CsAg4BaTe4 (P4/mmm); r2SCAN+rVV10; total magnetic moment per atom 0.0 μB/atom